DFT results

The (10-10) surface of wurtzite MgTe [P63mc] (4.0 Å film) was studied in HSE06@PBE, where its computed Eg^dir equals 3.672 eV. In experiments on bulk MgTe (β, wurtzite, P63mc), the band gap is 3.49 eV (direct). A neutral Ga_{S} center in Ga₄TeSe₂S [P3m1] (32-atom cell, from the pure elements) was studied in PBE+D3(BJ) (remark: doubtful), where its energy of formation equals 2.8 eV. The (001) facet of IrCo₂ [C2/c] (8.3 Å film) was studied in GGA-PBE, where its avg. NN distance rNN equals 2.514 angstrom, its slab thickness between the outermost nuclei equals 6.232 angstrom and its closest atom–atom distance equals 2.498 angstrom. Mg2SnGeN4 [Pc] was studied in GGA-PBEsol, where its lattice parameter along the a axis equals 5.330 angstrom, its lattice parameter b equals 5.713 angstrom, its lattice constant c equals 8.582 angstrom, its density ρ equals 4.791 g/cm3, its avg. NN distance rNN equals 1.942 angstrom and its lattice parameter β (conventional cell) equals 128.3 °. Within LDA (VWN), a (001) film of NiFe (about 9 Å thick ({10-10} on the underlying hexagonal axes), with Mn for the outermost Fe) is found to have a net magnetization of 1.8 μB/atom. Within GFN1-xTB (tight binding), a Ga_{Nb} center in a sheet of NbMoSe₄ (25% Ga) is found to have a density of electronic states g(E) within roughly 0.4 eV on either side of the Fermi level of 0.580 states/eV per atom. Within GGA-PBE, a sheet of GeBiSbTe₄ (remark: doubtful) is found to have an IP of 4.9 eV. Within GGA-PBE, the (001) facet of Li₂CrO₃ [C2/c] (4.7 Å film) is found to have a net magnetization of 0.3 μB/atom. Within PET-OMAD-S (machine-learned potential), the (001) facet of B20 nickel monosilicide [P2₁3] (6.7 Å film) is found to have a specific surface energy of 1.0 J/m². The (110) facet of ordered Hf₀.₅Ti₀.₅N [P4/mmm] (8.8 Å film) was studied in GGA-PBEsol, where its specific surface energy equals 1.6 J/m². A sheet of NiO8Cl2 [R-3] (1 layer) was studied in rev-vdW-DF2, where its computed bandgap energy equals 1.5 eV. A neutral v_{O} center in ordered Mg₀.₅Zn₀.₅O [P4̄m2] (32-atom cell, from the pure elements) was studied in GGA-PBE (remark: doubtful: it includes the strain energy of another functional's geometry), where its energy of formation equals 4.3 eV. Within HSE06@PBE, the (010) facet of gamma-YDS [P2₁/c] (16.2 Å film) is found to have a computed bandgap energy of 5.9 eV. The (110) facet of alpha-aluminum (14.2 Å film) was studied in vdW-DF-cx, where its density of electronic states g(E) within roughly 0.2 eV on either side of the Fermi level equals 0.430 states/eV per atom. Within GGA-PBEsol, the (001) facet of PbF₂ (lead difluoride) [P2₁2₁2₁] (4.0 Å film) is found to have an EA of 1.6 eV. The (110) facet of LiPd₂Cu [Fm3̄m] (10.6 Å film) was studied in DFT-LDA, where its work function Φ equals 4.9 eV. Lu₂SO₂ [Ima2] was studied in r²SCAN, where its average nearest-neighbor distance around O (CN = 4) equals 2.253 angstrom. Within r²SCAN, the (10-10) surface of Y2CO [R-3m] (4.0 Å film) is found to have a work function Φ of 3.2 eV. Within DFT-LDA, an In_{Si} center in Mg₂GeSiO₆ [R3] (1 in 4) (remark: doubtful: it includes the strain energy of another functional's geometry) is found to have a ΔE_sub of 6.8 eV. The (112̄0) facet of ordered InP₀.₅As₀.₅ [R3m] (6.3 Å film) was studied in PBEsol+D3, where its EA equals 4.5 eV. Within DFT-LDA, a sheet of Sb₂SeTe₂ [Pm] (1 layer) (remark: doubtful) is found to have an EA of 4.7 eV. Within GGA-PBE, the (010) facet of brookite (titania) (4.6 Å film) is found to have a specific surface energy of 0.6 J/m². Experimentally, TiO2 (brookite, Pbca) has a mean surface energy of 1 J/m² (calorimetry). Within DFT-LDA, an As_{Se} center (next to 3 Ti) in ordered Ti₀.₅Hf₀.₅Se₂ [P3̄m1] (6.25% As) is found to have a density of electronic states g(E) within roughly 0.4 eV on either side of the Fermi level of 0.272 states/eV per atom. PtPdNi2Si3Ge [Pm] was studied in BLYP, where its average volume per atom equals 15 Å3/atom. Within HSE, the (11-20) surface of InGaPAs [R3m] (6.1 Å film) is found to have a computed bandgap energy of 0.9 eV. Within GGA-PBEsol, a neutral v_{Al} center (site 4 of 4) in Ga₂Al₄PAs₅ [Cm] (36-atom cell) (remark: doubtful) is found to have a cell spin magnetic moment of 0.248 μ_B and a largest atomic spin magnetic moment of 0.043 μ_B. Within HSE, ordered Ga₀.₇₅Al₀.₂₅P [P3m1] is found to have a computed max. energy gap near EF of 2.207 eV and a computed energy of the lowest unoccupied state relative to the highest occupied state of 2.207 eV. TaTi₂C₃ [Immm] was studied in GGA-PBEsol, where its density of electronic states g(E) within roughly 0.2 eV on either side of the Fermi level equals 0.276 states/eV per atom. The (010) facet of HfZrTiN₃ [Imm2] (8.9 Å film) was studied in r2SCAN+SOC, where its density of electronic states g(E) within roughly 0.2 eV on either side of the Fermi level equals 0.433 states/eV per atom. Within PW91, the (001) facet of rock-salt zinc(II) oxide [Fm3̄m] (6.4 Å film) (remark: doubtful: it includes the strain energy of another functional's geometry) is found to have a specific surface energy of 0.5 J/m². Within AM05, the (112̄0) facet of NiZnInBi [P3m1] (8.6 Å film) (remark: doubtful: it includes the strain energy of another functional's geometry) is found to have a specific surface energy of 0.9 J/m². A neutral Rb_{Au} center in RbAuSe [Cmcm] (under +1.5% of biaxial strain in the (001) plane, 24-atom cell) was studied in vdW-DF-cx, where its computed max. energy gap near EF equals 1.690 eV and its computed energy of the lowest unoccupied state relative to the highest occupied state equals 1.690 eV.